DFT results

RPBE ΔSCF on r²SCAN+rVV10 geometries predicts that a surface Mo atom (bonded to O and 10 Mo, and to Cl of the adsorbate; 1.1 Å below the adsorbate-free surface's top heavy atom; one of 4 alike) beside reacted MoOCl4 (split into Cl3MoO (on Mo and O) and Cl (on Mo)) on 0.5 ML O(3-fold hollow)/Mo(110)-(2×1) (surface concentration Γ = 0.89 nm⁻²) (remark: its lab check passed, but had no case like this; other products may be lower) has a Mo 3d5/2 core-electron binding energy (CEBE) from EF on a scale anchored to one measured line of 228.01 eV and a Mo 3d5/2 BE shift from the substrate signal of 0.11 eV.